Computed values

Pd-site Pt (Pt_Pd) in Ca-Pd-Ag compound Ca₃PdAg₂ (P4/mmm) (site fraction 1/4) was studied in AM05, where its density of states within about 0.4 eV of the Fermi energy equals 0.553 states/eV per atom.
P-site S (S_P) in Ga₄NPAs₂ (Pmm2) (site fraction 1/4) was studied in r2SCAN+SOC, where its density of states within about 0.4 eV of the Fermi energy equals 0.092 states/eV per atom.
Within PBEsol, a neutral Sn antisite on the Fe site (Sn_Fe) in Sr₃Fe₂SnO₉ (strontium iron tin oxide) (P3̄) (45-atom simulation cell) is found to have a density of states within about 0.4 eV of the Fermi energy of 0.236 states/eV per atom, a degree of spin polarisation around EF of -34.98 %, a net magnetic moment of the simulation cell (spin only) of 17.87 Bohr magnetons and a largest single-site spin moment (m_max) of 2.925 Bohr magnetons.
Ti2Ni3Si4 (P21/c) was studied in HSE06, where its density of states within about 0.4 eV of the Fermi energy equals 0.315 states/eV per atom.
Cu substituting for Mn (site 3 of 3) in La2Mn3RhP4 (P-4m2) (1 in 9) was studied in PBEsol, where its density of states within about 0.4 eV of the Fermi energy equals 0.756 states/eV per atom, its degree of spin polarisation around EF equals -11.69 %, its net magnetic moment of the simulation cell (spin only) equals 4.382 Bohr magnetons and its largest single-site spin moment (m_max) equals 0.864 Bohr magnetons.
A neutral vacant Ag site (Va_Ag) in AgSn₂InTe₄ (silver tin indium telluride) (P2/m) (32-atom simulation cell) was studied in r2SCAN+SOC, where its density of states within about 0.4 eV of the Fermi energy equals 0.375 states/eV per atom.
Au-site Pt (Pt_Au) in La-Au-Cu compound LaAuCu₄ (F4̄3m) (site fraction 1/4) was studied in r2SCAN, where its density of states within about 0.4 eV of the Fermi energy equals 0.464 states/eV per atom.
Within vdW-DF-cx, the In-Sc-Ag compound In₂ScAg₃ (P4/mmm) is found to have a density of states within about 0.4 eV of the Fermi energy of 0.495 states/eV per atom.